We ran BLYP on ordered Mg0.8Zn0.2S0.2Se0.8 (P1) and found that its m_e* is 0.20 m_e.
We ran mBEEF on LiAlSe2 (I-42d) and found that its m_e* is 0.42 m_e.
We ran rVV10 on C12H10Cl2ZnN2O4 (P-1) (+1.5% uniaxial strain along [100]) and found that its m_e* is 3.05 m_e.
When La2YIn3S6 (C2/m) (+2.25% biaxial strain in the (010) plane, other dimensions held) is calculated with HSE06 (remark: doubtful), the m_e* is 1.47 m_e.
When Ba2LaSbO6 (R-3) (-1.5% biaxial strain in the (0001) plane, other dimensions held) is calculated with rSCAN, the m_e* is 0.69 m_e.
We ran PBEsol on RbCrSe2O8 (P-3) (on the lattice of RbCrS2O8) (remark: doubtful) and found that its m_e* is 3.07 m_e.
We ran mTASK on MgZrIrIn intermetallic (F-43m) and found that its m_e* is 1.13 m_e.
We ran HSE06 on the rubidium lead selenide Rb2PbSe2 (Ibam) and found that its m_e* is 1.14 m_e.
When In2ZrBr2I4 (C2/m) is calculated with HSE06, the m_e* is 1.14 m_e.
When NaCa2BiO5 (Immm) is calculated with TASK, the m_e* is 0.81 m_e.
When LiGaSTe (Cc) is calculated with WC, the m_e* is 0.26 m_e.
We ran r2SCAN on MgCd2Hg2Te5 (Imm2) and found that its m_e* is 0.07 m_e.
We ran PBEsol on ordered PbHgS1.5Te0.5 (Amm2) (remark: doubtful: the gap is so narrow that the bands may be inverted) and found that its m_e* is 0.27 m_e.
We ran LDA on Ca2As2O7 (P-1) and found that its m_e* is 0.49 m_e.
When C9H8BrNO (P-1) is calculated with HSE06+D3(BJ), the m_e* is 2.56 m_e.
We ran r2SCAN on 15R-ZnS (R3m) (-0.75% uniaxial strain along [0001]) and found that its m_e* is 0.20 m_e. Experiment gives unstrained ZnS (phase not stated) an electron mass of 0.28 m_e (at Γ).